formula; case; theory; remark; ¹¹⁵In NMR quadrupolar coupling parameter C_Q [MHz]
amorphous InGaZnO4 of low density (4.75 g/cm³); In atom (bonded to 5 O at 2.05 to 2.51 Å), defect-free, quenched sample 1; r2SCAN with semicore states; "such values missed their lab check, which had only other elements; a learned potential made the glass; the sign means little, as η is near 1"; -144